According to PBEsol ΔSCF on r²SCAN+rVV10 geometries, an N atom (in C9H23HfN3; bonded to 2 C and Hf, and to Hf of the surface; one of 2 alike) of the adsorbed product of the step O-Hf(NEtMe)3* + O → O-Hf(NEtMe)2(NMeCHMe)* + OH (earlier: Hf(NEtMe)4 binds at O-H and loses NEtMe as HNEtMe) on monoclinic HfO2(-111) hydroxylated to 2.3 bridged and 2.3 terminal OH groups/nm² (at a coverage of 0.76/nm²) (remark: its lab check passed, but had no case like this; the product may have lower forms) has a binding energy E_b of the nitrogen 1s level with respect to the vacuum level of the surface without adsorbates (calibrated to one measured line) of 403.09 eV.